Calculated properties

We ran transition-state theory on HSE06-D3(BJ)//r²SCAN+rVV10 on the reaction O-H* + WF6 → O-WF5* + HF at a full inhibitor layer of acetic acid (bound by AcOH + OH* → C2H3O2* + H2O; 3.4 per nm²), less one molecule per cell, on OH-terminated amorphous SiO2 (4.1 OH nm⁻²) (lateral cell area 1.45 nm², under 10 Pa of gas) (remark: not checked against measurements; one patch of a glass that a learned potential made; the slab has a lower form; with estimated vibrations) and found that its Arrhenius activation energy Ea with the adsorbed state as initial state, T = 400 °C is 0.87 eV, its common logarithm of the forward reaction rate coefficient (per second, from the adsorbed state) at 400 °C is 5.4, its log10(k_−1/s⁻¹) for the reverse step at 400 °C is 5.1 and its log10 of the reactive sticking probability at 400 °C is -8.0.